Computed values

Q: What does HSE give for CdGa₄Sb₄S [#160]?
A: The calculated least direct gap is 0.76 eV.

Q: What does HSE give for RbPbF₃ [#33]?
A: The calculated least direct gap is 5.09 eV.

Q: What does r²SCAN give for Tl₂SrO₂F₄ [#68]?
A: The density is 7.54 g/cm³, the energy above competing phases is 20 meV/atom and the cohesive energy is 4.00 eV/atom.

Q: What does r²SCAN give for NaBiF6 [R-3]?
A: The shear modulus is 9.1 GPa and the Young's modulus is 21 GPa.